Simulation summary

Formula; Space group; Functional; Result
Y4Cu3WO12; P21212; r2SCAN+U; "crystallographic density Dx 5.94 g/cm³; energy relative to competing phases 48 meV per atom"
SrPrFe2O5F; Imm2; r²SCAN; "crystallographic density Dx 6.00 g/cm³; energy relative to competing phases 55 meV per atom"
W6B; Amm2; r²SCAN; "crystallographic density Dx 18.02 g/cm³; energy relative to competing phases 148 meV per atom; cohesive energy (E_coh) 7.68 eV/atom; DOS at the Fermi level 0.36 per eV per atom"
Zr3Mo2Co2Si2; Pnma; r²SCAN; "crystallographic density Dx 7.41 g/cm³; energy relative to competing phases 125 meV per atom; cohesive energy (E_coh) 5.71 eV/atom; DOS at the Fermi level 0.84 per eV per atom"
GaRhF6; P21/c; r²SCAN; "crystallographic density Dx 5.13 g/cm³; energy relative to competing phases 2 meV per atom; cohesive energy (E_coh) 4.05 eV/atom"
ZrNbWN5; Pmmn; r²SCAN; "crystallographic density Dx 6.95 g/cm³; cohesive energy (E_coh) 6.57 eV/atom"
ZnFeAl2Te6; P2; r2SCAN+rVV10; "crystallographic density Dx 5.39 g/cm³; energy relative to competing phases 68 meV per atom; cohesive energy (E_coh) 3.26 eV/atom; DOS at the Fermi level 0.18 per eV per atom"
KLiMn5Cu2As5; P-4m2; r²SCAN; "crystallographic density Dx 5.13 g/cm³; energy relative to competing phases 39 meV per atom; cohesive energy (E_coh) 3.37 eV/atom; DOS at the Fermi level 0.22 per eV per atom"
RhSiSb; P4/nmm; r2SCAN+rVV10; "crystallographic density Dx 7.97 g/cm³; energy relative to competing phases 250 meV per atom; cohesive energy (E_coh) 4.81 eV/atom; DOS at the Fermi level 0.45 per eV per atom"
Hf6Ge; P21/c; r²SCAN; "crystallographic density Dx 12.84 g/cm³; energy relative to competing phases 62 meV per atom; cohesive energy (E_coh) 6.25 eV/atom; DOS at the Fermi level 0.66 per eV per atom"
FeNi5Ge3; Pnma; r²SCAN; "crystallographic density Dx 8.94 g/cm³; cohesive energy (E_coh) 4.57 eV/atom; DOS at the Fermi level 0.47 per eV per atom"
AlNb4O10; P42/mnm; r²SCAN; "crystallographic density Dx 5.52 g/cm³; energy relative to competing phases 36 meV per atom; cohesive energy (E_coh) 6.72 eV/atom; DOS at the Fermi level 0.14 per eV per atom"